ScAsTe (space group P4/nmm), (100) surface, 9.7 Å film; r2SCAN; work function Φ: 4.76 eV
AgAl₃ (110) (space group No. 129), thickness t = 6.1 Å; PBEsol; work function Φ: 4.48 eV
YZr₂N₃ (001) (space group No. 139), thickness t = 20.9 Å; PBEsol; work function Φ: 2.39 eV
CsRh₂As₂ (101) (space group No. 139), thickness t = 3.8 Å; PBEsol; work function Φ: 3.96 eV
Sr2AgGa (space group P4/mmm), (110) surface, 10.8 Å film; HSE06; work function Φ: 2.66 eV
B19 TiAu (100) (space group No. 51), thickness t = 9.2 Å; AM05 (remark: doubtful); work function Φ: 3.90 eV
Zr₄N₅, (100) thin film, around 11 Å in thickness; LDA; work function Φ: 2.53 eV
CaCuSn (101̄0) (space group No. 189), thickness t = 19.1 Å; optB88-vdW; work function Φ: 2.50 eV